| Formula | Case | Method | Remark | max Hirshfeld ρ_spin (one lone H on the central Sb) | Hirshfeld ρ_spin(vinyl) |
|---|---|---|---|---|---|
| gaseous SbH2(vinyl)⁻ | doublet, anion of: dihydrido(vinyl)antimony | ωB97X-D3(BJ) | the ion is at best metastable | 0.16 | 0.12 |